Computed values

compound, symmetry, system, method, remark, result, observed
monoclinic hafnium oxide, P21/c, defect pair of C substituting for O and Nb substituting for Hf, r2SCAN, C_O–Nb_Hf(+5) may not be converged, binding energy (positive if they attract) (C_O(+4) + Nb_Hf(+1) → C_O–Nb_Hf(+5)) -0.69 eV, -
alpha-quartz GeO2, P3121, Hf on Ge's site next to N on O's site, HSE06, the host may rearrange around Hf_Ge–N_O(+2); the host may rearrange around N_O(+2), binding energy (positive if they attract) (Fermi level at the host's own trapped hole's level) 0.59 eV, -
Ag2CdGeTe3Se, Cm, "In substituting for Cd, at the defect's most favorable μ limit", r2SCAN+rVV10 with HSE06 band edges, -, formation energy with Fermi level in mid gap 0.41 eV, -
BaSb2 (barium antimonide), P21/m, "neutral Ba-site vacancy, barium-rich environment", r2SCAN+rVV10, -, formation energy 3.58 eV, -
diamond-cubic Ge, Fd-3m, interstitial Cu, r2SCAN with HSE06 band edges, -, transition level above valence band (+1/0) 0.76 eV; transition level below conduction band (+1/0) 0.00 eV, "Ge (Fd-3m): defect level above the valence band = 0.23 eV (single crystal, for Cu, interstitial, deep donor, DLTS), defect level above the valence band = 0.23 eV (for Cu, interstitial Cu, deep donor, level H3, p-type, DLTS)"
cementite-type Cr3C, -, dilute O substituting for C, r2SCAN, -, heat of solution at saturation 3.45 eV; change of volume 3.2 Å³ per solute atom, -
wurtzite gallium nitride, -, "Co interstitial migration, charge state +1, unpaired electrons: 2", RPA+ on HSE06's orbitals, this method missed its lab check, migration barrier (within the (0 0 1) plane) 1.26 eV, -
Pb6B10O21, P-1, "Tl on Pb's site, site 2i at 0.34 0.14 0.7", r2SCAN with HSE06 band edges, -, zero phonon line (electron capture at charge 0) 3.25 eV; relaxation energy (electron capture at charge 0) 1.28 eV; mean phonon energy (electron capture at charge 0) 59 meV; classical barrier to nonradiative capture (electron capture at charge 0) 0.75 eV; emission peak if radiative (electron capture at charge 0) 1.96 eV; emission width at 300 K (electron capture at charge 0) 0.72 eV, -
indium monosulfide(110) slab, Pnnm, "S-terminated, with S and In beneath", r2SCAN, -, outer atoms move out from slab middle (S) -0.92 Å, -
TbZrSb (terbium zirconium antimonide), I4/mmm, "(101) surface plane, terminated by half a layer of Zr, with Tb beneath", r2SCAN+rVV10, -, surface energy 1.72 J/m2, -
GaAs, -, "Ti migration by the vacancy mechanism, zinc-blende, on Ga's site, paired with a vacancy of Ga, charge -2", RPA+ on HSE06's orbitals, this method missed its lab check, migration barrier (in all three dimensions) 1.89 eV, -
zirconium silicate, I41/amd, defect pair of F substituting for O and H in an interstitial position, PBE0, -, transition level above valence band (+2/0) 4.35 eV; transition level above valence band (0/-1) 6.40 eV; transition level above valence band (-1/-2) 6.59 eV, -
CaWO4, I41/a, N on O's site, r2SCAN with HSE06 band edges, -, emission width at 300 K (electron capture at charge 0) 0.66 eV, -
indium gallium zinc oxide, R3m, Mg in an interstitial position, HSE06, further charges may be stable, transition level above valence band (+2/+1) 2.92 eV; transition level below conduction band (+2/+1) 0.11 eV; transition level above valence band (+1/0) 3.00 eV; transition level below conduction band (+1/0) 0.03 eV, -
hexacelsian (barium aluminosilicate), P-3, "(0001) surface plane, terminated by half a layer of Ba, with 3 O beneath", r2SCAN, -, filled surface states above valence top 0.45 eV; tensile surface stress averaged over directions -3.0 N/m, -
Sr2Bi2O2Se3, C2/m, antisite Se on the O sublattice, r2SCAN with HSE06 band edges, further charges may be stable, unpaired electrons (charge +1) 1; unpaired electrons (charge 0) 0.00; unpaired electrons (charge -2) 0.00, -